First-principles data

With RPBE, we obtain for Ti at the Σ13 (510)[001] symmetric tilt grain boundary in bcc Mo (1.32 solute atoms per nm²) (remark: the same calculation in r2SCAN missed its lab check) a most negative segregation energy among the sites, from the most stable site in bulk Mo (negative = attractive) of -0.12 eV.